First-principles data

DFT-HSE06 gives a Zr atom (bonded to 6 O at 1.94 to 2.55 Å; 2.8 Å from the defect's centre; 1.8 Å into the amorphous ZrO2 from the interface) at interstitial H (charge +1; 0.9 Å into the amorphous ZrO2 from the interface) in a stack of a-ZrO2 on a-SiO2 (remark: one small model of the interface; includes a wider rearrangement of the stack) a q_Zr (IAO, ground state) of 1.63 e.